At the HISS level, the (100) surface of AlBP2 [Pmn21] (12.1 Å film) shows an IP of 5.96 eV. At the PBEsol+DMFT level, a (100)-oriented film of WRh2Cu (approximately 8 Å in thickness, {110}-oriented with respect to the parent tetragonal axes) shows a long-time d-shell moment in the paramagnet (maximum over sites) of 0.082 μB, a largest instantaneous d-shell moment m_inst of 1.243 μB and a quasiparticle mass renormalisation of 1.061. According to HISS+SOC, the (101) surface plane of BeCu2I4 [I-42m, #121] (21.0 Å thick film) has an electron affinity of 2.27 eV. According to MACE-MPA-0 (machine-learned potential), Ta2MoCo [P4/mmm] has a Hill-averaged shear modulus GH of 72.82 GPa, an aggregate Young's modulus Y (VRH) of 195.1 GPa, a single-crystal elastic constant C11 of 373.8 GPa, a single-crystal elastic constant C12 of 152.5 GPa, a single-crystal elastic constant C13 of 125.4 GPa and a single-crystal elastic constant C33 of 289.2 GPa. According to PET-OMAD-S (machine-learned potential), HgMg2S2Se [Cm, #8] has a K0 of 53 GPa. According to GGA-PBEsol, TiV2Ir [F-43m] has a single-crystal elastic constant C44 of 74.22 GPa, a Voigt-Reuss-Hill Poisson ratio ν_VRH of 0.331, a longitudinal wave velocity of the polycrystalline aggregate of 5.790 km s⁻¹, a transverse acoustic velocity vT in polycrystalline form of 2.913 km s⁻¹ and a Debye characteristic temperature from elastic data of 407.2 K. According to HSE06 hybrid DFT, palladium replacing gold (next to 2 In, 2 Sb and 2 Sn) in Au4InSnSb2 [I4/mmm, #139] (1 of 16 replaced) (remark: doubtful) has a mean density of states in a window of roughly ±0.4 eV centred on EF of 0.418 states/eV per atom. According to r2SCAN+rVV10, the (11-20) surface plane of BeCdSSe [P3m1, #156] (13.3 Å thick film) (remark: doubtful: it includes the strain energy of another functional's geometry) has a γ_surf of 0.10 J/m^2. At the r2SCAN meta-GGA level, the (0001) surface plane of TiCo3 [P63/mmc, #194] (10.3 Å thick film) (remark: doubtful) shows a WF of 4.83 eV. According to r2SCAN meta-GGA, the (11-20) surface plane of YInSe2 [R3m, #160] (8.1 Å thick film) has a theoretical direct band gap of 1.831 eV. At the DFT-LDA level, iodine replacing sulfur (2-fold site) in ordered In0.5Al0.5S [C2/m, #12] (1 of 16 replaced) (remark: doubtful: it includes the strain energy of another functional's geometry) shows a substitution energy E_sub of 0.71 eV. According to r2SCAN meta-GGA, the (11-20) surface plane of CaCuZnAl [R3m, #160] (8.5 Å thick film) has a γ_surf of 1.13 J/m^2.